DFT results

crystal  symmetry  case  method  remark  result
tetragonal BaMnAlIn2  P4/mmm  -  HSE06  -  volume 24.4 Å³ per atom
MnAu2Al  P63/mmc  -  PBEsol  -  density of states within about 0.4 eV of the Fermi energy 0.364 states/eV per atom; spin polarization near the Fermi level -25.81 %; highest spin magnetic moment among all atomic sites 4.078 Bohr magnetons
rhombohedral GaAlBi2  R3m  neutral vacancy on the Ga sublattice, 28-atom cell  LDA  -  density of states within about 0.4 eV of the Fermi energy 0.329 states/eV per atom
monoclinic Cu3AgZn2Ge2Se8  C2  -  PBEsol  -  volume 22.1 Å³ per atom
tetragonal FeZn(110) slab  P4/mmm  10.7 Å film  r2SCAN  -  density of states within about 0.2 eV of the Fermi energy 0.591 states/eV per atom; spin polarization near the Fermi level -48.09 %; highest spin magnetic moment among all atomic sites 2.940 Bohr magnetons
monoclinic K3Sb2  C2/c  -  vdW-DF3-opt2  doubtful: it includes the strain energy of another functional's geometry  heat of formation -0.45 eV atom⁻¹
orthorhombic Y2GaTe  Cmcm  -  MS-PBEl  -  density of states within about 0.2 eV of the Fermi energy 0.638 states/eV per atom
trigonal MoSi7C8  P3m1  In substitutional on Si (site 4 of 7), 14.3% In  rMS-RPBEl  -  density of states within about 0.4 eV of the Fermi energy 0.164 states/eV per atom
monoclinic La3NTeSe(110) slab  P21/m  11.4 Å film  r2SCAN  -  γ_surf 0.70 J/m2
monoclinic NaFeO2  Pc  Mn substitutional on Fe, 1 in 8  optB88-vdW  -  net spin magnetisation per cell 1 Bohr magnetons; highest spin magnetic moment among all atomic sites 3.602 Bohr magnetons
orthorhombic LaGa2Al4(100) slab  Cmmm  6.3 Å film  LDA  doubtful  density of states within about 0.2 eV of the Fermi energy 0.532 states/eV per atom
tetragonal Sn2GeC  P-4m2  -  PBEsol  -  density of states within about 0.4 eV of the Fermi energy 0.205 states/eV per atom; excess enthalpy over a mechanical mixture of F-43m SnC and F-43m SnGe 238.5 meV/atom